Computed values

bare α-quartz SiO2(0001), closed by siloxane bridges, etch step (*O)SiF3 + HF(g) → *OH + SiF4(g) (HF breaking the last Si-O back bond; once the site has reacted with 3 HF), 1.44 nm² cell
functional: r2SCAN+rVV10
Si-F distance at the transition state (a bond that the reaction forms): 1.82 Å
O-H distance at the transition state (a bond that the reaction forms): 1.19 Å
fluorine–hydrogen separation in the transition state for the bond that breaks: 1.20 Å
silicon–oxygen separation in the transition state for the bond that breaks: 1.76 Å
lower bound on the wavenumber of the unstable (imaginary) mode at the TS: 819 cm-1